Calculated properties

Nb6PdPt (Pm-3) / derived from Eliashberg theory (on r²SCAN's linear response, with PBEsol's spin-orbit correction) / depairing current density without defects 75 MA/cm²
HfZr₂N (Cmc2₁) / derived from Eliashberg theory (on r²SCAN's linear response, with PBEsol's spin-orbit correction) / depairing current density without defects 0.00 MA/cm²
CaAu₁₀Al₂ (Fmmm) / derived from Eliashberg theory (on r²SCAN's linear response, with PBEsol's spin-orbit correction) / depairing current density without defects 7.3 MA/cm²
tungsten aluminium boride MAB phase / derived from Eliashberg theory (on r²SCAN's linear response, with PBEsol's spin-orbit correction) / depairing current density without defects 0.00 MA/cm²
HfIn (P4/mmm) / derived from Eliashberg theory (on r²SCAN's linear response, with PBEsol's spin-orbit correction) / depairing current density without defects 0.00 MA/cm²
BaLaSn (I4/mmm) / derived from Eliashberg theory (on r²SCAN's linear response, with PBEsol's spin-orbit correction) / depairing current density without defects 2.58 MA/cm²
Hf2ZrO (Cc) / derived from Eliashberg theory (on r²SCAN's linear response, with PBEsol's spin-orbit correction) / depairing current density without defects 0.00 MA/cm²
TaCr₂ (Fd3̄m) / derived from Eliashberg theory (on r²SCAN's linear response, with PBEsol's spin-orbit correction) / depairing current density without defects 75.5 MA/cm²
ordered Hf₀.₅Zr₀.₅Mo₂ (F4̄3m) / derived from Eliashberg theory (on r²SCAN's linear response, with PBEsol's spin-orbit correction) / depairing current density without defects 0.00 MA/cm²
Hf₂ZrN (Cmmm) / derived from Eliashberg theory (on r²SCAN's linear response, with PBEsol's spin-orbit correction) / depairing current density without defects 0.00 MA/cm²
LuNbC₂ (R3̄m) / derived from Eliashberg theory (on r²SCAN's linear response, with PBEsol's spin-orbit correction) / depairing current density without defects 0.00 MA/cm²